crystal, symmetry, system, functional, remark, static ε_r, measured
rhombohedral ordered Sc0.5In0.5N, "R-3m, #166", pressurized to 4 GPa, DFT-PBEsol, -, 38.5, -
Sc3InAlN5, Cm, -, DFT-r2SCAN, -, 42.4, -
trigonal AlBN2, "P3m1, #156", pressurized to 16 GPa, DFT-PBEsol, -, 9.5, -
rhombohedral BaO3Ti, -, -, DFT-PBE, -, 31.5, "static permittivity 500 (trigonal perovskite, 173 to 203 K, approximate, below 100 MHz)"
tetragonal O2Zr, -, biaxially strained by -1% in the (001) plane, DFT-PBE, -, 61.3, "unstrained O2Zr (tetragonal, P42/nmc): static permittivity 26 (ceramic, 298 K, at 100 kHz)"
rock-salt ClK, "Fm-3m, #225", -, DFT-PBEsol, -, 5.2, "static permittivity 5.03 (298 K, at 0.01 MHz)"
fluorite CeO2, -, biaxially strained by -0.5% in the (001) plane, DFT-PBEsol, doubtful: the differences between the cells may be largely numerical noise or rounding, 28.5, "unstrained CeO2 (cubic, Fm-3m): static permittivity 26"
tetragonal ordered Mg0.5Zn0.5S, "P-4m2, #115", -, DFT-PBEsol, -, 7.9, -